Relaxed structures from a DFT study of Si3H8 adsorbed on Si-terminated CoSi2(111) precovered with 0.7 iPr-dad per nm²

They can include metastable forms and reference structures, such as a clean host or a free molecule. Learned potentials proposed many of the starting structures, and made any amorphous part.

A slab (C8Co48H24N2Si99), relaxed in rev-vdW-DF2 with the first 72 atoms held:
181
Lattice="13.1029 0 0 -6.5515 11.3475 0 0 0 30" pbc="T T F"
Si 4.368 0 6
Si 10.919 0 6
Si 1.092 1.891 6
Si 7.643 1.891 6
Si -2.184 3.783 6
Si 4.368 3.783 6
Si 1.092 5.674 6
Si 7.643 5.674 6
Si -2.184 7.565 6
Si 4.368 7.565 6
Si -5.46 9.456 6
Si 1.092 9.456 6
Co 2.184 0 6.772
Co 8.735 0 6.772
Co -1.092 1.891 6.772
Co 5.46 1.891 6.772
Co 2.184 3.783 6.772
Co 8.735 3.783 6.772
Co -1.092 5.674 6.772
Co 5.459 5.674 6.772
Co -4.368 7.565 6.772
Co 2.184 7.565 6.772
Co -1.092 9.456 6.772
Co 5.459 9.456 6.772
Si 0 0 7.544
Si 6.551 0 7.544
Si 3.276 1.891 7.544
Si 9.827 1.891 7.544
Si 0 3.783 7.544
Si 6.551 3.783 7.544
Si -3.276 5.674 7.544
Si 3.276 5.674 7.544
Si 0 7.565 7.544
Si 6.551 7.565 7.544
Si -3.276 9.456 7.544
Si 3.276 9.456 7.544
Si 2.184 0 9.088
Si 8.735 0 9.088
Si -1.092 1.891 9.088
Si 5.46 1.891 9.088
Si 2.184 3.783 9.088
Si 8.735 3.783 9.088
Si -1.092 5.674 9.088
Si 5.459 5.674 9.088
Si -4.368 7.565 9.088
Si 2.184 7.565 9.088
Si -1.092 9.456 9.088
Si 5.459 9.456 9.088
Co 0 0 9.861
Co 6.551 0 9.861
Co 3.276 1.891 9.861
Co 9.827 1.891 9.861
Co 0 3.783 9.861
Co 6.551 3.783 9.861
Co -3.276 5.674 9.861
Co 3.276 5.674 9.861
Co 0 7.565 9.861
Co 6.551 7.565 9.861
Co -3.276 9.456 9.861
Co 3.276 9.456 9.861
Si 4.368 0 10.633
Si 10.919 0 10.633
Si 1.092 1.891 10.633
Si 7.643 1.891 10.633
Si -2.184 3.783 10.633
Si 4.368 3.783 10.633
Si 1.092 5.674 10.633
Si 7.643 5.674 10.633
Si -2.184 7.565 10.633
Si 4.368 7.565 10.633
Si -5.46 9.456 10.633
Si 1.092 9.456 10.633
Si 3.289 1.912 12.184
Si 9.829 1.886 12.178
Si 0 3.777 12.18
Si 6.558 3.802 12.184
Si 3.275 5.67 12.183
Si 9.804 5.678 12.188
Si -0.024 7.565 12.187
Si 6.552 7.558 12.18
Si 3.285 9.437 12.186
Si -3.282 9.453 12.183
Si -6.542 11.333 12.188
Si 0 11.344 12.178
Co 4.365 0.001 12.916
Co 1.101 1.889 12.93
Co 7.642 1.891 12.922
Co 10.916 3.78 12.919
Co 1.084 5.672 12.922
Co 1.094 9.454 12.928
Co 4.368 11.341 12.925
Co 4.383 3.809 12.967
Co 7.631 5.696 13.005
Co 4.378 7.536 12.955
Co -2.216 7.565 12.957
Co 7.652 9.432 12.96
Si 5.463 1.897 13.691
Si 12.013 1.885 13.7
Si 2.185 3.786 13.709
Si 8.733 3.78 13.688
Si -1.105 5.67 13.698
Si 2.175 7.557 13.697
Si 5.46 9.447 13.702
Si -1.097 9.457 13.702
Si -4.363 11.346 13.705
Si 2.189 11.34 13.706
Si 5.462 5.678 13.823
Si 8.733 7.566 13.815
Si 4.38 0.005 15.217
Si 10.912 0.005 15.236
Si 7.666 1.846 15.218
Si 1.093 1.895 15.24
Si -2.174 3.767 15.224
Si 1.078 5.673 15.225
Si 1.097 9.467 15.237
Si 4.381 3.791 15.281
Si 7.631 5.693 15.319
Si 4.34 7.548 15.262
Si -2.206 7.568 15.273
Si 7.634 9.45 15.27
Co -1.093 1.893 16.004
Co 5.464 1.88 15.983
Co 2.184 3.781 16.006
Co 8.725 3.772 15.966
Co -1.089 5.672 15.997
Co 2.163 7.574 15.995
Co -1.076 9.454 16.001
Co 5.444 9.458 15.994
Co -4.371 11.342 16.003
Co 2.192 11.339 16.022
Co 5.461 5.7 16.238
Co -4.36 7.585 16.214
Si 6.549 -0.001 16.697
Si 13.09 0.012 16.657
Si 3.275 1.874 16.67
Si 9.827 1.898 16.692
Si 6.583 3.686 16.669
Si -0.001 3.784 16.692
Si -3.227 5.607 16.65
Si 3.187 5.696 16.657
Si 0 7.563 16.689
Si 6.456 7.635 16.744
Si -3.206 9.528 16.653
Si 3.275 9.454 16.702
N 6.093 4.751 18.08
N 7.604 7.56 18.142
H 4.225 3.86 18.346
H -5.475 9.635 18.375
C 7.243 5.178 18.819
C 7.872 6.364 18.839
H 10.678 3.806 18.971
C 5.018 4.236 19.012
C 7.677 8.765 19.05
H 1.057 2.018 19.221
H 0.965 5.707 19.187
H 4.13 6.218 19.242
H -3.242 8.62 19.219
H 5.98 2.291 19.26
H 7.694 4.402 19.445
H 5.526 8.807 19.39
H 8.751 6.417 19.489
H 12.213 0.675 19.814
C -4.122 8.848 19.841
C 5.491 3.063 19.873
C 4.459 5.37 19.863
H -0.995 6.984 19.88
C 6.46 8.792 19.972
Si -1.468 3.817 20.125
Si -0.106 1.902 20.155
Si -0.164 5.772 20.164
H -4.005 9.875 20.218
H 4.613 2.602 20.35
H 3.591 5.01 20.436
H 5.215 5.736 20.575
H 6.453 7.915 20.637
H 6.486 9.698 20.596
H 6.175 3.379 20.675
H -4.118 8.174 20.711
H 10.804 3.802 21.378
H 0.44 1.734 21.543
H 0.419 5.918 21.537

A slab (C8Co48H24N2Si99), relaxed in rev-vdW-DF2 with the first 72 atoms held:
181
Lattice="13.1029 0 0 -6.5515 11.3475 0 0 0 30" pbc="T T F"
Si 4.368 0 6
Si 10.919 0 6
Si 1.092 1.891 6
Si 7.643 1.891 6
Si -2.184 3.783 6
Si 4.368 3.783 6
Si 1.092 5.674 6
Si 7.643 5.674 6
Si -2.184 7.565 6
Si 4.368 7.565 6
Si -5.46 9.456 6
Si 1.092 9.456 6
Co 2.184 0 6.772
Co 8.735 0 6.772
Co -1.092 1.891 6.772
Co 5.46 1.891 6.772
Co 2.184 3.783 6.772
Co 8.735 3.783 6.772
Co -1.092 5.674 6.772
Co 5.459 5.674 6.772
Co -4.368 7.565 6.772
Co 2.184 7.565 6.772
Co -1.092 9.456 6.772
Co 5.459 9.456 6.772
Si 0 0 7.544
Si 6.551 0 7.544
Si 3.276 1.891 7.544
Si 9.827 1.891 7.544
Si 0 3.783 7.544
Si 6.551 3.783 7.544
Si -3.276 5.674 7.544
Si 3.276 5.674 7.544
Si 0 7.565 7.544
Si 6.551 7.565 7.544
Si -3.276 9.456 7.544
Si 3.276 9.456 7.544
Si 2.184 0 9.088
Si 8.735 0 9.088
Si -1.092 1.891 9.088
Si 5.46 1.891 9.088
Si 2.184 3.783 9.088
Si 8.735 3.783 9.088
Si -1.092 5.674 9.088
Si 5.459 5.674 9.088
Si -4.368 7.565 9.088
Si 2.184 7.565 9.088
Si -1.092 9.456 9.088
Si 5.459 9.456 9.088
Co 0 0 9.861
Co 6.551 0 9.861
Co 3.276 1.891 9.861
Co 9.827 1.891 9.861
Co 0 3.783 9.861
Co 6.551 3.783 9.861
Co -3.276 5.674 9.861
Co 3.276 5.674 9.861
Co 0 7.565 9.861
Co 6.551 7.565 9.861
Co -3.276 9.456 9.861
Co 3.276 9.456 9.861
Si 4.368 0 10.633
Si 10.919 0 10.633
Si 1.092 1.891 10.633
Si 7.643 1.891 10.633
Si -2.184 3.783 10.633
Si 4.368 3.783 10.633
Si 1.092 5.674 10.633
Si 7.643 5.674 10.633
Si -2.184 7.565 10.633
Si 4.368 7.565 10.633
Si -5.46 9.456 10.633
Si 1.092 9.456 10.633
Si 0.012 0.022 12.184
Si 3.28 1.913 12.184
Si 9.828 1.886 12.18
Si -0.002 3.779 12.183
Si 6.529 3.786 12.188
Si 3.277 5.668 12.181
Si 9.803 5.671 12.187
Si 0.011 7.546 12.187
Si 6.545 7.56 12.183
Si 3.287 9.444 12.188
Si -3.276 9.453 12.179
Si 0.004 11.344 12.178
Co 4.367 0.002 12.918
Co 10.928 0 12.932
Co 7.644 1.891 12.92
Co 10.91 3.779 12.925
Co -2.182 7.561 12.925
Co 1.096 9.452 12.924
Co 7.64 9.458 12.914
Co 1.105 1.919 12.969
Co 4.355 3.806 13.005
Co 1.103 5.645 12.956
Co 7.613 5.671 12.959
Co 4.376 7.542 12.96
Si 2.187 0.006 13.688
Si -1.091 1.895 13.715
Si 5.459 1.89 13.684
Si 8.723 3.779 13.707
Si -1.1 5.665 13.695
Si 2.185 7.556 13.703
Si 8.73 7.565 13.699
Si -1.086 9.449 13.697
Si 5.463 9.456 13.706
Si 2.187 11.343 13.703
Si 2.187 3.787 13.825
Si 5.458 5.676 13.815
Si 10.919 0.004 15.241
Si 7.658 1.879 15.224
Si 10.904 3.78 15.228
Si -2.179 7.573 15.234
Si -5.449 9.461 15.214
Si 1.089 9.464 15.234
Si -2.159 11.306 15.211
Si 1.104 1.9 15.283
Si 4.355 3.804 15.319
Si 1.065 5.656 15.264
Si 7.623 5.675 15.275
Si 4.358 7.561 15.272
Co 8.736 0.004 16.01
Co 5.452 1.884 15.962
Co 12.01 1.889 16.017
Co 8.741 3.781 16.012
Co -1.113 5.682 15.993
Co -4.351 7.562 15.996
Co 2.168 7.569 15.996
Co -1.083 9.45 16.007
Co 5.457 9.451 16.005
Co -4.361 11.336 15.979
Co 2.186 3.807 16.241
Co 5.467 5.694 16.211
Si 6.549 0.009 16.677
Si 3.313 1.793 16.664
Si 9.825 1.892 16.712
Si 6.6 3.715 16.656
Si -0.087 3.805 16.661
Si -3.274 5.673 16.699
Si 3.18 5.745 16.745
Si -0.003 7.568 16.69
Si 6.623 7.637 16.65
Si -3.277 9.457 16.676
Si 3.263 9.471 16.668
Si 6.554 11.328 16.669
N 2.828 2.85 18.081
N 4.324 5.672 18.146
H 0.971 1.937 18.347
H 4.378 7.747 18.357
C 3.971 3.287 18.821
C 4.591 4.478 18.846
C 1.763 2.315 19.013
C 4.41 6.884 19.042
H 2.748 0.378 19.237
H 6.59 6.71 19.221
H 0.863 4.284 19.252
H -2.949 9.049 19.301
H 4.426 2.515 19.45
H 2.258 6.953 19.365
H 0.871 9.668 19.367
H 5.465 4.535 19.501
H -0.211 6.38 19.561
C 5.712 6.958 19.838
H 6.048 0.259 19.915
C 2.254 1.139 19.861
C 1.196 3.437 19.872
C 3.187 6.946 19.955
H -2.434 5.628 20.187
H 5.842 7.988 20.202
H 1.384 0.662 20.338
Si -0.137 10.214 20.326
H 0.329 3.069 20.441
Si -1.333 6.58 20.526
Si -2.026 8.823 20.461
H 1.947 3.808 20.586
H 3.165 6.089 20.645
H 3.217 7.871 20.552
H 2.939 1.454 20.662
H 5.702 6.294 20.716
H -2.784 9.149 21.714
H 0.496 10.281 21.683
H -0.828 6.26 21.899

A slab (C8Co48H24N2Si99), relaxed in rev-vdW-DF2 with the first 72 atoms held:
181
Lattice="13.1029 0 0 -6.5515 11.3475 0 0 0 30" pbc="T T F"
Si 4.368 0 6
Si 10.919 0 6
Si 1.092 1.891 6
Si 7.643 1.891 6
Si -2.184 3.783 6
Si 4.368 3.783 6
Si 1.092 5.674 6
Si 7.643 5.674 6
Si -2.184 7.565 6
Si 4.368 7.565 6
Si -5.46 9.456 6
Si 1.092 9.456 6
Co 2.184 0 6.772
Co 8.735 0 6.772
Co -1.092 1.891 6.772
Co 5.46 1.891 6.772
Co 2.184 3.783 6.772
Co 8.735 3.783 6.772
Co -1.092 5.674 6.772
Co 5.459 5.674 6.772
Co -4.368 7.565 6.772
Co 2.184 7.565 6.772
Co -1.092 9.456 6.772
Co 5.459 9.456 6.772
Si 0 0 7.544
Si 6.551 0 7.544
Si 3.276 1.891 7.544
Si 9.827 1.891 7.544
Si 0 3.783 7.544
Si 6.551 3.783 7.544
Si -3.276 5.674 7.544
Si 3.276 5.674 7.544
Si 0 7.565 7.544
Si 6.551 7.565 7.544
Si -3.276 9.456 7.544
Si 3.276 9.456 7.544
Si 2.184 0 9.088
Si 8.735 0 9.088
Si -1.092 1.891 9.088
Si 5.46 1.891 9.088
Si 2.184 3.783 9.088
Si 8.735 3.783 9.088
Si -1.092 5.674 9.088
Si 5.459 5.674 9.088
Si -4.368 7.565 9.088
Si 2.184 7.565 9.088
Si -1.092 9.456 9.088
Si 5.459 9.456 9.088
Co 0 0 9.861
Co 6.551 0 9.861
Co 3.276 1.891 9.861
Co 9.827 1.891 9.861
Co 0 3.783 9.861
Co 6.551 3.783 9.861
Co -3.276 5.674 9.861
Co 3.276 5.674 9.861
Co 0 7.565 9.861
Co 6.551 7.565 9.861
Co -3.276 9.456 9.861
Co 3.276 9.456 9.861
Si 4.368 0 10.633
Si 10.919 0 10.633
Si 1.092 1.891 10.633
Si 7.643 1.891 10.633
Si -2.184 3.783 10.633
Si 4.368 3.783 10.633
Si 1.092 5.674 10.633
Si 7.643 5.674 10.633
Si -2.184 7.565 10.633
Si 4.368 7.565 10.633
Si -5.46 9.456 10.633
Si 1.092 9.456 10.633
Si 0.006 0 12.184
Si 6.528 0.001 12.184
Si 3.279 1.887 12.18
Si 9.803 1.888 12.185
Si 0.007 3.764 12.189
Si 6.553 3.781 12.183
Si -3.273 5.67 12.179
Si 3.285 5.656 12.187
Si -0.001 7.557 12.178
Si 6.561 7.585 12.185
Si -3.269 9.476 12.188
Si 3.276 9.453 12.179
Co 10.919 -0.001 12.915
Co 10.916 3.772 12.928
Co 1.095 5.667 12.927
Co 7.645 5.682 12.922
Co -2.185 7.564 12.92
Co 4.368 7.561 12.929
Co 1.089 9.452 12.92
Co 4.352 0.022 13.004
Co 1.109 1.869 12.961
Co 7.611 1.89 12.963
Co 4.384 3.761 12.955
Co -5.443 9.48 12.961
Si 12.011 1.884 13.704
Si 2.19 3.775 13.706
Si 8.73 3.784 13.702
Si -1.091 5.667 13.701
Si 5.468 5.676 13.701
Si -4.36 7.573 13.707
Si 2.185 7.554 13.707
Si -1.093 9.455 13.687
Si 5.461 9.458 13.704
Si 2.175 11.344 13.684
Si 2.183 0.001 13.818
Si 5.451 1.891 13.819
Si 10.914 3.782 15.239
Si 1.087 5.677 15.24
Si 7.646 5.687 15.223
Si -2.179 7.549 15.223
Si 4.354 7.564 15.238
Si 1.119 9.411 15.216
Si 4.357 11.334 15.216
Si 4.356 0.021 15.316
Si 1.1 1.891 15.271
Si 7.626 1.882 15.277
Si 4.39 3.796 15.262
Si -5.451 9.472 15.276
Co -1.09 1.887 16.002
Co 2.183 3.791 16
Co 8.731 3.78 15.995
Co -1.1 5.673 16.006
Co 5.455 5.694 16.001
Co 2.182 7.549 16.021
Co 8.732 7.556 16.011
Co 5.452 9.435 16.003
Co -1.081 9.461 15.965
Co 2.189 11.334 15.975
Co 5.431 1.903 16.231
Co -4.389 11.344 16.219
Si 6.453 11.319 16.648
Si 9.837 1.88 16.656
Si -0.011 3.795 16.661
Si 6.575 3.869 16.65
Si 3.273 5.67 16.709
Si 9.822 5.672 16.698
Si -0.01 7.568 16.687
Si 6.55 7.556 16.704
Si -3.241 9.375 16.655
Si 3.274 9.455 16.693
Si 0.067 11.274 16.663
Si 3.258 2.006 16.752
N 2.757 0.944 18.133
N 5.953 0.897 18.071
H 7.659 2.073 18.326
H 0.931 1.925 18.403
C 3.678 0.131 18.828
C 5.019 0.113 18.817
C 6.941 1.572 18.997
H 10.403 3.865 19.007
C 1.67 1.438 19.06
H 5.659 3.325 19.229
H 0.766 5.346 19.207
H -2.265 7.775 19.161
H -5.772 10.782 19.171
H 1.597 11.116 19.245
H 2.668 3.333 19.464
H -3.344 10.736 19.48
H -1.074 10.701 19.456
C 0.974 0.306 19.817
C 6.239 2.623 19.849
C 7.726 0.58 19.857
C 2.243 2.48 20.016
H -0.201 8.707 20.064
H 0.005 0.67 20.185
Si -1.237 7.641 20.239
H 8.567 1.113 20.328
Si -1.898 3.856 20.267
Si -0.24 5.519 20.3
H 6.986 3.202 20.412
H -1.316 2.491 20.459
H 5.552 2.151 20.568
H 7.116 0.147 20.663
H 3.027 2.04 20.651
H 1.447 2.858 20.675
H -4.996 11.319 20.689
H 10.274 4.11 21.415
H 0.484 5.405 21.611
H -1.914 7.88 21.555
